DFT results

[rSCAN] HfSiC2 in P3m1, +2% uniaxial strain along [1-100]: hole conductivity effective mass (directional harmonic mean) = 1.980 m_e, strain energy = 3.515 meV per atom, σ_uniaxial (tensile > 0) = 4.345 GPa